Simulation summary

BLYP run on Ta2WV3C6 (space group C2/m), neutral Ta vacancy, 24-atom cell finished: near-Fermi-level density of states (DOS, window half-width ≈ 0.4 eV) = 0.420 states/eV per atom
r2SCAN+SOC run on La-Ir-Pt compound La3IrPt2 (space group C2/m), Pd_Pt center (site 2 of 2), 1 in every 12 substituted finished: near-Fermi-level density of states (DOS, window half-width ≈ 0.4 eV) = 0.575 states/eV per atom
DFT (PBEsol) run on Si4GeSn3 (space group P3m1), neutral Ge_Si center (site 2 of 4), simulation box of 32 atoms finished: near-Fermi-level density of states (DOS, window half-width ≈ 0.4 eV) = 0.105 states/eV per atom
MS0 run on Pd-Au-Ag-Sn compound PdAu3Ag5Sn3 (space group P3m1), Pt_Pd center, 1 in every 4 substituted finished: near-Fermi-level density of states (DOS, window half-width ≈ 0.4 eV) = 0.333 states/eV per atom
HSE06 hybrid DFT run on Ca3Sn (space group P63/mmc) finished: near-Fermi-level density of states (DOS, window half-width ≈ 0.4 eV) = 0.302 states/eV per atom
DFT-LDA run on calcium lanthanum selenide CaLa3Se4 (space group Cmmm) finished: near-Fermi-level density of states (DOS, window half-width ≈ 0.4 eV) = 0.454 states/eV per atom
DFT (PBEsol) run on Sc2SbS (space group Pnma) finished: near-Fermi-level density of states (DOS, window half-width ≈ 0.4 eV) = 0.439 states/eV per atom
DFT-LDA run on Ga6N3P2As (space group Pm), Zn_Ga center (site 4 of 6), 1 in every 12 substituted finished: near-Fermi-level density of states (DOS, window half-width ≈ 0.4 eV) = 0.080 states/eV per atom
optPBE-vdW run on Ni8Au3 (space group C2/m) finished: near-Fermi-level density of states (DOS, window half-width ≈ 0.4 eV) = 1.452 states/eV per atom, spin polarization ratio near the Fermi energy = -52.29 %, highest spin moment of any atom = 0.609 Bohr magnetons
r2SCAN+rVV10 run on Ti-Nb-Mo compound TiNb2Mo3 (space group P4/mmm), Hf_Nb center, 1 in every 8 substituted finished: near-Fermi-level density of states (DOS, window half-width ≈ 0.4 eV) = 1.074 states/eV per atom
HSE06 hybrid DFT run on barium platinum phosphide BaPtP2 (space group P2/m), neutral V_P center, simulation box of 32 atoms finished: near-Fermi-level density of states (DOS, window half-width ≈ 0.4 eV) = 0.110 states/eV per atom
N12 run on RuN2 (space group Pnnm), C substituting for N, 6.25% C finished: near-Fermi-level density of states (DOS, window half-width ≈ 0.4 eV) = 0.478 states/eV per atom
r2SCAN meta-GGA run on Zr-Ir-Sn compound ZrIrSn (space group P-62c), Cd_Sn center, 1 in every 12 substituted finished: near-Fermi-level density of states (DOS, window half-width ≈ 0.4 eV) = 0.378 states/eV per atom
r2SCAN meta-GGA run on Cr-Mn-Al compound Cr2Mn3Al (space group P4/mmm), Cu_Cr center, 1 in every 8 substituted (remark: doubtful) finished: near-Fermi-level density of states (DOS, window half-width ≈ 0.4 eV) = 0.612 states/eV per atom, spin polarization ratio near the Fermi energy = -23.05 %, cell spin magnetic moment = 22.41 Bohr magnetons, highest spin moment of any atom = 3.799 Bohr magnetons
r2SCAN meta-GGA run on Ru-Pt-Ni-Al compound Ru2PtNiAl4 (space group R-3m) finished: near-Fermi-level density of states (DOS, window half-width ≈ 0.4 eV) = 0.354 states/eV per atom
r2SCAN+SOC run on Sc4AuGa3 (space group P4/mmm), Pt substituting for Au, 1 in 4 finished: near-Fermi-level density of states (DOS, window half-width ≈ 0.4 eV) = 0.573 states/eV per atom